First-principles data

Calculations on Rb2NaAgTi2O6 (C2) (+2.25% shear strain between [001] and [010]) with DFT (r2SCAN) yield a calculated Eg (direct) of 2.853 eV. Calculations on Pb3SeO6 (P21/m) with r2SCAN+rVV10 yield a calculated Eg (direct) of 2.613 eV. With GLLB-SC, we obtain for rhombohedral perovskite BiAlO3 a calculated Eg (direct) of 5.105 eV. With PBE+D3(BJ), we obtain for W2MoS3Se3 (Cm) (ε_biax = +0.75% in the (001) plane) a calculated Eg (direct) of 1.380 eV.